DFT-HSE06 gives Al2ZnSiN4 (space group #6) a Si-site bond length averaged over the 4 nearest neighbours of 1.774 Å.

DFT-r2SCAN predicts that magnesium silicon nitride (space group #8) has a Si-site bond length averaged over the 4 nearest neighbours of 1.773 Å.

DFT-r2SCAN gives ZnSiAsSb (space group #9) a Si-site bond length averaged over the 4 nearest neighbours of 2.483 Å.

DFT-r2SCAN gives ZrSrSi2O7 (space group #5) a Si-site bond length averaged over the 4 nearest neighbours of 1.634 Å.

DFT-r2SCAN predicts that SnSr3Li4SiN6 (space group #8) has a Si-site bond length averaged over the 4 nearest neighbours of 1.793 Å.

DFT-HSE06 gives ZnMgSi2As4 (space group #7) a Si-site bond length averaged over the 4 nearest neighbours of 2.362 Å.